First-principles data

Σ5 (310)[001] symmetric tilt CSL boundary of an L1_2 Al₃Sc bicrystal with hydrogen in interstitial boundary sites, areal solute density 0.95 atoms/nm² by DFT-r2SCAN (remark: not checked against measurements) -> minimum E_seg with respect to an equivalent bulk Al₃Sc site (negative if bound) -0.74 eV